First-principles data

Zn7Ba6F26 (space group C2/m)
functional: r2SCAN
density: 5.36 g/cm³

Y2La8Ca (space group C2/m)
functional: r2SCAN
density: 5.32 g/cm³

Ca2LaSi6 (space group P6/mmm)
functional: r2SCAN
remark: elastically unstable
density: 3.42 g/cm³

AlCo3Y2Ge4 (space group P-4m2)
functional: r2SCAN
density: 6.84 g/cm³

MnZnF5 (space group C2/c)
functional: r2SCAN+U
remark: elastically unstable
density: 4.04 g/cm³

Co8MgSc3 (space group R3m)
functional: r2SCAN
density: 6.42 g/cm³

TiF (titanium monofluoride) (space group R-3m)
functional: r2SCAN+U+rVV10
density: 4.14 g/cm³

CaAg2Au4Sn (space group R-3m)
functional: r2SCAN
remark: elastically unstable
density: 12.3 g/cm³

VCr3InTe8 (space group R3m)
functional: r2SCAN+rVV10
density: 6.12 g/cm³

CrP5O15 (space group Pc)
functional: r2SCAN+U+rVV10
density: 2.66 g/cm³

RuBiY2O8 (space group Cmmm)
functional: r2SCAN
density: 6.25 g/cm³

AgCaO2 (space group Cmme)
functional: r2SCAN
density: 5.63 g/cm³